DFT results

crystal  case  theory  remark  result
amorphous HfO2 with 6.7 OH per nm²  reaction C7H8N* + H* → toluidine at a full inhibitor layer of p-toluidine (bound by toluidine + OH* → C7H8N* + H2O; 4.2 per nm²), 1.19 nm² cell  transition-state theory on rev-vdW-DF2//r2SCAN+rVV10  r2SCAN+rVV10 missed its lab check on layers' densities and losses; one patch of a glass that a learned potential made  activation energy of the forward reaction from the local Arrhenius slope at 250 °C 0.51 eV; base-10 logarithm of the forward rate constant in s⁻¹ at 250 °C 8.1; log10(k_rev/s⁻¹) at 250 °C 11.1; Arrhenius activation energy of the gaseous product's desorption step, 250 °C 0.88 eV; log10 k_des (k_des in s⁻¹) for the gaseous product at 250 °C 10.5
clean Cu(100) surface  reaction C4H9S* → C4H9* + S* at a full inhibitor layer of butanethiol (bound by BuSH → C4H9S* + ½ H2; 5.9 per nm²), lateral cell area: 1.01 nm²  transition-state theory on r2SCAN+rVV10  this method missed its lab check on layers' densities and losses; with estimated vibrations  activation energy of the forward reaction from the local Arrhenius slope at 250 °C 0.75 eV; log10 of the forward pre-exponential factor (in s⁻¹) at 250 °C 13.5; base-10 logarithm of the forward rate constant in s⁻¹ at 250 °C 6.3; lg(rf / s⁻¹) per site, reverse reaction excluded, T = 250 °C 6.3